Simulation summary

Within DFT (LDA), Zr4S2Te5Se [P1] (remark: doubtful: it includes the strain energy of another functional's geometry) is found to have an energy of mixing from Zr2SSe3 and Zr2STe3 in the Cm structure of 1.474 meV/atom.